Sr3Zn4Ga4 (Immm) by r2SCAN => elastic constant (C44) 34.4 GPa, elastic constant (C55) 35.0 GPa, elastic constant (C66) 29.6 GPa
Fe3Co2Ir (Cmmm), 193Ir Mössbauer spectrum by r2SCAN => isomer shift against Ir metal (Ir) 0.51 mm/s